hexagonal FeSn(0001) surface by r2SCAN => surface energy γ 1.02 J/m²